DFT results

Hf4C2BiS [P-6m2] by r2SCAN => mean Bader basin volume V_Bader of Hf 13.1 Å³, mean Bader basin volume V_Bader of C 14.6 Å³, mean Bader basin volume V_Bader of Bi 29.2 Å³, mean Bader basin volume V_Bader of S 20.9 Å³
Sc2IrGa3 [Fmmm] by r2SCAN => mean Bader basin volume V_Bader of Sc 11.0 Å³, mean Bader basin volume V_Bader of Ir 26.0 Å³, mean Bader basin volume V_Bader of Ga 18.3 Å³
WNi4Pd3 [I4/mmm] by r2SCAN => mean Bader basin volume V_Bader of W 13.6 Å³, mean Bader basin volume V_Bader of Ni 10.9 Å³, mean Bader basin volume V_Bader of Pd 14.9 Å³
ScPtGaSi [C2/m] by r2SCAN => mean Bader basin volume V_Bader of Sc 11.0 Å³, mean Bader basin volume V_Bader of Pt 23.3 Å³, mean Bader basin volume V_Bader of Ga 15.9 Å³, mean Bader basin volume V_Bader of Si 14.6 Å³
CoNi2Pd3 [Pmmn] by r2SCAN => mean Bader basin volume V_Bader of Co 11.3 Å³, mean Bader basin volume V_Bader of Ni 11.5 Å³, mean Bader basin volume V_Bader of Pd 14.9 Å³
SrAu2Bi4 [Cmmm] by r2SCAN+rVV10 => mean Bader basin volume V_Bader of Sr 20.9 Å³, mean Bader basin volume V_Bader of Au 28.7 Å³, mean Bader basin volume V_Bader of Bi 31.0 Å³
BaAuGa2 [Cmcm] by r2SCAN => mean Bader basin volume V_Bader of Ba 28.3 Å³, mean Bader basin volume V_Bader of Au 26.5 Å³, mean Bader basin volume V_Bader of Ga 22.2 Å³
Pt2AlO6 [Pnnm] by r2SCAN => mean Bader basin volume V_Bader of Pt 12.2 Å³, mean Bader basin volume V_Bader of Al 3.1 Å³, mean Bader basin volume V_Bader of O 11.0 Å³
Ta5Nb [Cmmm] by r2SCAN => mean Bader basin volume V_Bader of Ta 18.3 Å³, mean Bader basin volume V_Bader of Nb 16.8 Å³
Ba2NiP [R3m] by r2SCAN+rVV10 => mean Bader basin volume V_Bader of Ba 41.2 Å³, mean Bader basin volume V_Bader of Ni 17.2 Å³, mean Bader basin volume V_Bader of P 24.0 Å³
ThB4 [P4/mbm] by r2SCAN => mean Bader basin volume V_Bader of Th 19.5 Å³, mean Bader basin volume V_Bader of B 8.7 Å³
GaSiSe3 [C2/m] by r2SCAN+rVV10 => mean Bader basin volume V_Bader of Ga 14.8 Å³, mean Bader basin volume V_Bader of Si 8.8 Å³, mean Bader basin volume V_Bader of Se 32.9 Å³
YFeB2 [Pnma] by r2SCAN => mean Bader basin volume V_Bader of Y 13.5 Å³, mean Bader basin volume V_Bader of Fe 12.8 Å³, mean Bader basin volume V_Bader of B 10.5 Å³
Ca3Cu3(PO4)4 [P21/c] by r2SCAN+U => mean Bader basin volume V_Bader of Ca 12.2 Å³, mean Bader basin volume V_Bader of Cu 9.9 Å³, mean Bader basin volume V_Bader of P 2.8 Å³, mean Bader basin volume V_Bader of O 15.0 Å³
Rb2LiBP2 [C2/m] by r2SCAN+rVV10 => mean Bader basin volume V_Bader of Rb 29.0 Å³, mean Bader basin volume V_Bader of Li 4.3 Å³, mean Bader basin volume V_Bader of B 18.4 Å³, mean Bader basin volume V_Bader of P 38.1 Å³
CeFeI6 [P-31m] by r2SCAN+U+rVV10 => mean Bader basin volume V_Bader of Ce 20.0 Å³, mean Bader basin volume V_Bader of Fe 13.2 Å³, mean Bader basin volume V_Bader of I 47.2 Å³
C28H30MnN4O8 [P-1] by r2SCAN+rVV10 => mean Bader basin volume V_Bader of N 15.1 Å³, mean Bader basin volume V_Bader of H 5.4 Å³, mean Bader basin volume V_Bader of Mn 10.0 Å³, mean Bader basin volume V_Bader of C 9.8 Å³, mean Bader basin volume V_Bader of O 17.1 Å³
Mn2FeIr [I-4m2] by r2SCAN => mean Bader basin volume V_Bader of Mn 11.0 Å³, mean Bader basin volume V_Bader of Fe 11.5 Å³, mean Bader basin volume V_Bader of Ir 20.3 Å³
WMo2 [P-1] by r2SCAN => mean Bader basin volume V_Bader of W 16.6 Å³, mean Bader basin volume V_Bader of Mo 15.3 Å³
Gd3O4Br [Cmcm] by r2SCAN => mean Bader basin volume V_Bader of Gd 15.7 Å³, mean Bader basin volume V_Bader of O 15.5 Å³, mean Bader basin volume V_Bader of Br 35.4 Å³
BaCaSnBr6 [P42nm] by r2SCAN+rVV10 => mean Bader basin volume V_Bader of Ba 28.5 Å³, mean Bader basin volume V_Bader of Ca 14.0 Å³, mean Bader basin volume V_Bader of Sn 23.9 Å³, mean Bader basin volume V_Bader of Br 43.9 Å³
MnAl4 [Cm] by r2SCAN => mean Bader basin volume V_Bader of Mn 22.3 Å³, mean Bader basin volume V_Bader of Al 12.8 Å³
Na3AuO2 [P42/mnm] by r2SCAN => mean Bader basin volume V_Bader of Na 9.5 Å³, mean Bader basin volume V_Bader of Au 39.4 Å³, mean Bader basin volume V_Bader of O 17.5 Å³
La2RuGa2 [C2/m] by r2SCAN => mean Bader basin volume V_Bader of La 24.7 Å³, mean Bader basin volume V_Bader of Ru 22.5 Å³, mean Bader basin volume V_Bader of Ga 22.2 Å³
Y2CuAu3Ga4 [P-4m2] by r2SCAN => mean Bader basin volume V_Bader of Y 16.4 Å³, mean Bader basin volume V_Bader of Cu 15.9 Å³, mean Bader basin volume V_Bader of Au 25.8 Å³, mean Bader basin volume V_Bader of Ga 15.9 Å³
Sc7Zr2 [Cmcm] by r2SCAN => mean Bader basin volume V_Bader of Sc 17.9 Å³, mean Bader basin volume V_Bader of Zr 45.6 Å³
C6H15N3O9 [P21] by r2SCAN+rVV10 => mean Bader basin volume V_Bader of C 6.1 Å³, mean Bader basin volume V_Bader of H 3.6 Å³, mean Bader basin volume V_Bader of O 15.5 Å³, mean Bader basin volume V_Bader of N 9.8 Å³
Ca2Pd2Sb [C2/c] by r2SCAN => mean Bader basin volume V_Bader of Ca 14.2 Å³, mean Bader basin volume V_Bader of Pd 26.0 Å³, mean Bader basin volume V_Bader of Sb 32.0 Å³
La5Ag4 [C2/m] by r2SCAN => mean Bader basin volume V_Bader of La 29.5 Å³, mean Bader basin volume V_Bader of Ag 31.3 Å³
BaIn(AsO4)2 [C2/m] by r2SCAN => mean Bader basin volume V_Bader of Ba 25.6 Å³, mean Bader basin volume V_Bader of In 11.3 Å³, mean Bader basin volume V_Bader of As 8.1 Å³, mean Bader basin volume V_Bader of O 16.5 Å³
Ba3Al2Ge2 [C2/m] by r2SCAN => mean Bader basin volume V_Bader of Ba 31.0 Å³, mean Bader basin volume V_Bader of Al 28.2 Å³, mean Bader basin volume V_Bader of Ge 38.4 Å³
KAg2SbSe4 [I-42m] by r2SCAN+rVV10 => mean Bader basin volume V_Bader of K 21.2 Å³, mean Bader basin volume V_Bader of Ag 24.2 Å³, mean Bader basin volume V_Bader of Sb 21.6 Å³, mean Bader basin volume V_Bader of Se 32.9 Å³